Simulation summary

Within r²SCAN, a Zn atom (bonded to 4 O; 3.95 Å from the defect) at interstitial H (charge -1; as H on metal; nearest metals In at 1.8 Å, In at 2.0 Å, In at 2.9 Å, Zn at 3.0 Å and Zn at 3.0 Å) in In-Ga-Zn oxide (amorphous, 1:1:2 metal atomic ratio) (remark: not checked against measurements; a learned potential made the glass; usually not the lowest form at this charge; includes a lasting rearrangement of the glass; without the cell's charged background, about 0.2 eV higher per unit of positive charge; with the core hole its sign may differ) is found to have an initial-state zinc 1s core-electron binding energy minus its mean value in the film without defects of -0.15 eV and an initial-state ΔBE(Zn 1s) vs. the same atom without the defect of -0.18 eV.

V_PdV_Si in Pd<sub>2</sub>Si (palladium silicide) in P-62m was studied in r2SCAN + transition-state theory with r2SCAN vibrations (remark: this method missed its lab check on diffusion in compounds; the vibrations may not be converged with the k-points; a lower path may exist; may depend on the cell's size; the crystal distorts easily, so it may depend on the cell; may be far off, as the crystal is nearly unstable), where its log10 of the basal-plane defect diffusion coefficient in cm²/s at 300 °C equals -10.5.

*RuO<sub>4</sub> → *RuO<sub>3</sub> + *O on Ru(0001) predosed with oxygen to 9.8 atoms nm⁻² (in-plane cell area 1.02 nm²) was studied in rev-vdW-DF2 (remark: the saddle has no imaginary mode on a rigid slab; the layer rearranges into a higher form than its reference, and a lower one may exist), where its ruthenium-oxygen distance in the activated complex (bond being broken) equals 2.20 Å, its Bader charge on the adsorbate in the transition state (net) equals -1.39 e and its zero-point energy correction to the forward activation energy equals -0.02 eV.

Within r²SCAN, an O atom (bonded to 4 In; 2.63 Å from the defect) at interstitial H (charge +1; as a hydroxyl; nearest metals In at 2.4 Å, In at 2.8 Å, In at 2.8 Å, In at 2.9 Å and Ga at 3.0 Å) in In-Ga-Zn oxide (amorphous, 4:1:1 metal atomic ratio) (remark: such values missed their lab check; a learned potential made the glass) is found to have a ¹⁷O quadrupolar coupling constant C_Q of -1.68 MHz and an EFG tensor asymmetry of 0.59.